Simulation summary

[DFT-r2SCAN] BeCdSn2P4 in I-4, (100) surface, 14.2 Å film: ionization potential = 4.9 eV
[rSCAN] GaSc2AlB2N6 in Cm: calculated band gap = 2.5 eV
[DFT-PBE] ordered Mg₀.₅Zn₀.₅Te in R3m, (11-20) slab, 8.8 Å film: ionization potential = 5.5 eV
[vdW-DF-cx] MoSTe in P-3m1, sheet, 1 layer (remark: doubtful): electron affinity = 3.3 eV
[DFT-PBE] ordered InP₀.₅Sb₀.₅ in R3m, (11-20) slab, 4.4 Å film: ionization potential = 5.0 eV
[DFT-HSE06] ZrCeO₂S₂ in R3m, sheet, 1 layer: calculated band gap = 2.1 eV
[DFT-PBEsol] MgZn3O4 in Pm-3m, neutral Zn vacancy, 32-atom cell (remark: doubtful): net spin moment of the cell = 0.332 μB, largest spin moment on one atom = 0.029 μB
[r2SCAN+SOC] R8 germanium, substitutional phosphorus dopant (site 2 of 2), 1 in 32 (remark: doubtful: it includes the strain energy of another functional's geometry): substitution energy = 0.3 eV